Simulation summary

Crystal; Symmetry; Theory; Shear modulus [GPa]; Young's modulus [GPa]
NiN2O2F4; No. 14; r2SCAN+rVV10; 20; 51
TiMo4Fe3; No. 166; PBEsol; 85; 229